1. Mg2TeO5 [Cmcm], (010)-oriented surface: r2SCAN surface energy σ 0.9 J/m2
2. InO(OH) [Pmn21]: r2SCAN with independent particles and HSE06's gap Abbe number V_d 35.1, spread of the absorption onset energy E_onset between polarisations 0.39 eV, ion-clamped dielectric constant within the independent-particle approximation (IPA) 3.53, maximum theoretical power conversion efficiency (PCE) of a solar absorber layer 500 nm thick 0.3 %, absorption coefficient at 589 nm 0.00 per μm
3. YMgIn [P-62m]: phonons alone in r2SCAN, at 300 K electron λ_mfp(300 K) 25.65 nm, phonon contribution to the electrical resistivity at room temperature at the r2SCAN level, with any spin-orbit coupling (SOC) correction included 36.18 μΩ cm
4. Co2Si-type Sr2Ge, temperature: 600: r2SCAN c-axis lattice thermal conductivity at 600 K from the Boltzmann transport equation with r2SCAN 0.75 W/(m K)
5. PdSe2O5 [C2/c]: HSE06+D3 magnetic moment 0.0 μB per atom
6. intermetallic Ti4Ni3Ga [R-3m]: r2SCAN current spin polarization (I_maj − I_min)/(I_maj + I_min) 0.00 %, smallest principal plasma frequency 1.59 eV, max. eigenvalue of the ω_p tensor 2.60 eV, ρλ 17.0 10⁻¹⁶ Ω m², minimum ρλ over the transport axes 13.5 10⁻¹⁶ Ω m², ρλ along the worst axis 35.4 10⁻¹⁶ Ω m²
7. Na3Ag3W2O6F6 [R-3]: r2SCAN magnetic moment 0.0 μB per atom
8. hafnium tantalum germanide Hf2TaGe2 [P4/mbm], (201)-oriented surface: r2SCAN work function Φ 4.3 eV